- strontium manganite (space group Pm-3m): r2SCAN+U formation energy from the elements -2.51 eV/atom
- As6Ge4O25Sn (space group R-3): r2SCAN+rVV10 formation energy from the elements -1.52 eV/atom